Ag2Cu5Al5 intermetallic in P3m1, no. 156 by rev-vdW-DF2 → density of electronic states g(E) within roughly 0.4 eV on either side of the Fermi level 0.317 states/eV per atom
zinc blende gallium monoarsenide, Ta(Ga) center, substituted fraction x = 1/16 by r2SCAN → unit cell dimension a 5.687 Å, average bond length at the dopant site (4 nearest neighbors) 2.521 Å, relative change in mean atomic volume 1.103 %
NiPdZn10 intermetallic in Imm2, no. 44 by HSEsol+SOC → calculated band gap 0.00 eV
niobium titanium carbide (Nb2Ti3C5) in C2/m, no. 12, neutral H(i) center, vs. pure elements, 30 atoms/cell by HSE06 (remark: doubtful: it includes the strain energy of another functional's geometry) → E_f 1.31 eV
Y3PdIn5 intermetallic in P31m, no. 157, neutral In(Y) center, supercell size: 27 atoms by PBEsol → density of electronic states g(E) within roughly 0.4 eV on either side of the Fermi level 0.382 states/eV per atom
Sr4PbS5 in I4/mmm, O substituting for S (next to 6 Sr), 1 in 25 by r2SCAN → calculated largest energy gap near the Fermi level 1.717 eV, calculated E_gap (HOMO-LUMO) 1.717 eV
SrUSe2O8 in P-1, no. 2, F(O) center (site 5 of 8), substituted fraction x = 1/16 by PBEsol (remark: doubtful) → maximum local spin moment 0.133 μ_B
NiGeO3 (0001) surface in R-3, no. 148, 18.2 Å thick film by r²SCAN+rVV10 → maximum local spin moment 1.682 μ_B
Ga-III in I4/mmm, (110) surface, 18.0 Å film by PBEsol → surface energy γ 0.68 J m-2; vs measured: Ga (Cmce): mean surface energy 0.77 J/m² (293 K)
Co5Pd4Ni intermetallic in P3m1, no. 156 by HSE06 (remark: doubtful: the cell isn't fully relaxed) → density of electronic states g(E) within roughly 0.4 eV on either side of the Fermi level 0.445 states/eV per atom, spin polarization near the Fermi level -43.78 %, maximum local spin moment 2.330 μ_B
Zr3FeCu intermetallic in C2/m, no. 12 by r²SCAN+rVV10 → density of electronic states g(E) within roughly 0.2 eV on either side of the Fermi level 0.914 states/eV per atom
ScPd14Zn in P4/mmm, neutral B interstitial, 32-atom cell, from the pure elements by r2SCAN → E_f -1.03 eV
AuCu2Sn3 in R-3 by PBEsol → lowest zone-centre optic mode frequency (negative when imaginary) 58.56 cm⁻¹
4Hc-TaSe2 in P63mc, Ti substituting for Ta (site 1 of 2), 1 in 16 by r²SCAN+D3(BJ) → unit cell dimension a 3.454 Å, unit cell dimension c 25.66 Å, average bond length at the dopant site (6 nearest neighbors) 2.577 Å
Rb10CuAuO4Te2 in I4/mmm, no. 139 by r2SCAN → median energy of optical excitations 5.920 eV, mixing enthalpy with respect to P4/mmm Rb5CuO2Te and P4/mmm Rb5AuO2Te 0.520 meV atom⁻¹
Y9Al3S2O in P-3m1, no. 164 by SevenNet-0 (machine-learned potential) (remark: doubtful: the cell and its end members may not have kept one structure) → mixing enthalpy with respect to Pm-3m Y3AlO and Pm-3m Y3AlS -6.258 meV atom⁻¹
NbPdGa in I4mm, (110) surface, 6.1 Å film by r2SCAN → nearest-neighbor distance averaged over all atoms 2.589 Å, distance between the top and bottom atomic planes of the slab 4.603 Å, shortest nearest-neighbor distance 2.469 Å
cobalt nickel sulfide (CoNi5S8) in F-43m, no. 216, Se(S) center (next to 4 Ni), 6.25% Se doping by HSE06 → density of electronic states g(E) within roughly 0.4 eV on either side of the Fermi level 0.302 states/eV per atom
SrCuBi in R3m, (11-20) surface, 9.1 Å film by SOGGA → EA 3.25 eV
NbW4Mo in P3m1, (11-20) surface, 9.0 Å film by PET-OMAD-S (machine-learned potential) → surface energy γ 3.22 J m-2
thortveitite-type Sc2Ge2O7 in C2/m, Ti substituting for Ge, 1 in 6 by HSE06 → calculated largest energy gap near the Fermi level 6.181 eV, calculated E_gap (HOMO-LUMO) 6.181 eV
Cs2GeI4 (100) surface in I4/mmm, no. 139, 8.7 Å thick film by HSEsol (remark: doubtful: it includes the strain energy of another functional's geometry) → surface energy γ 0.14 J m-2
Pu3Si2 in P4/mbm by BEEF-vdW → density of electronic states g(E) within roughly 0.4 eV on either side of the Fermi level 2.817 states/eV per atom, spin polarization near the Fermi level 79.00 %, maximum local spin moment 5.457 μ_B
Y3FeAl3Sn2 intermetallic in P-62m, no. 189, neutral Fe(Sn) center, supercell size: 27 atoms by PBEsol+DMFT → largest persistent d-electron local moment in the paramagnet 1.292 μ_B, maximum short-time (τ = 0) d-shell moment 2.080 μ_B